When a substitutional Hf impurity at the Cu site (HfCu) in chalcopyrite copper gallium diselenide (sublattice concentration 1/8) is calculated with vdW-DF-C09, the net spin magnetization integrated over the cell is 0.942 Bohr magnetons and the largest local magnetic moment (spin contribution) is 0.477 Bohr magnetons.

When neutral interstitial O (O_i) in W2TiVO8 (space group Imm2, #44) (cell size N_atoms = 36) is calculated with r²SCAN+D3(BJ), the DOS within ~0.4 eV of EF is 0.311 states/eV per atom, the spin polarization near EF is 13.36 %, the net spin magnetization integrated over the cell is 6.607 Bohr magnetons and the largest local magnetic moment (spin contribution) is 1.659 Bohr magnetons.

We ran r²SCAN+rVV10 on NiCuF6 (space group R-3, #148) (remark: doubtful) and found that its DOS within ~0.2 eV of EF is 0.318 states/eV per atom, its spin polarization near EF is -100 % and its largest local magnetic moment (spin contribution) is 1.054 Bohr magnetons.

We ran HISS on the (11-20) surface of SrCaNI (space group R-3m) (9.6 Å film) and found that its calculated min. direct gap is 2.091 eV.

We ran DFT (LDA) on a neutral As vacancy (VAs) (site 5 of 6) in GaAlAs2 (space group P3m1, #156) (cell size N_atoms = 48) (remark: doubtful: the moment doesn't fit the electron count, so bands are partly filled on this k-mesh) and found that its calculated occupied-unoccupied gap is 0.000 eV.

We ran DFT-HSE06 on the (010) surface of KGeF3 (space group P21/m) (11.2 Å film) and found that its calculated min. direct gap is 5.630 eV.

We ran r²SCAN+rVV10 on the (100) surface of TiIrCoGe (space group I-4m2) (5.8 Å film) and found that its calculated energy band gap is 0.00 eV.

When a substitutional Fe impurity at the Cu site (FeCu) in chalcopyrite copper gallium telluride (sublattice concentration 1/8) is calculated with DFT-HSE06, the substitutional energy is 0.53 eV.